HSE06-D3(BJ)//r2SCAN+rVV10 gives the etch step (*O)2SiF2 + HBr(g) → (*O)SiBrF2 + *OH (HBr breaking the Si-O back bond) on hydroxylated α-quartz SiO<sub>2</sub>(0001) (9.7 geminal silanols/nm²) (1.44 nm² cell) (remark: not checked against measurements) an adsorption energy of the pre-reaction complex (negative if exothermic) of -0.52 eV, an E<sub>rxn</sub> (product minus isolated reactants) of 0.67 eV and a ΔE<sub>rxn</sub> (separated reactants → product, best site found) of 0.31 eV.
RPBE//r2SCAN+rVV10 predicts that the reaction BH3(g) → BH2* + H* (dissociative adsorption; BH2 goes to the C atom and H to the Si atom) at an atom of a step's edge and a top atom bonded to it (bare C and bare Si) on otherwise hydrogen-terminated 4H-SiC(0001) surface with steps one bilayer high (2.62 nm² cell) (remark: not checked against measurements; the adsorbed state is at another site) has a precursor-state adsorption energy before reaction (negative = bound) of -0.77 eV.
rev-vdW-DF2//r2SCAN+rVV10 gives the reaction Si2H6(g) + H* → SiH3* + SiH4(g) (exchange with a surface group; the molecule's Si atom gives one of its own H atoms to the leaving group, and takes the surface's) at a surface Si atom on hydrogen-terminated Si(001)-2×1 surface, in-plane strain +3.0% (positive = tensile) (2.51 nm² cell) (remark: not checked against measurements) a precursor-state adsorption energy before reaction (negative = bound) of -0.39 eV, a reaction energy ΔE, separated reactants → separated products of -0.32 eV, a pre-desorption reaction energy, from separated reactants to adsorbed products of -0.56 eV and a ΔE<sub>des</sub> of the gaseous product of 0.24 eV.
rev-vdW-DF2//r2SCAN+rVV10 predicts that the reaction N-H* + SiMe3(NHSiMe3) → N-SiMe2(NHSiMe3)* + CH4 (first ligand exchange) on (0001) surface of β-Si<sub>3</sub>N<sub>4</sub> covered with NH<sub>2</sub> (6.0 nm⁻²) and NH (6.0 nm⁻²) (1.50 nm² cell) (remark: not checked against measurements) has an energy of adsorption of the unreacted species (exothermic taken as negative) of -0.55 eV, an overall reaction energy ΔE (isolated reactants → isolated products) of -1.20 eV, a pre-desorption reaction energy E<sub>rxn</sub> (vs. separated reactants) of -1.38 eV and an energy required to desorb the gaseous product of 0.18 eV.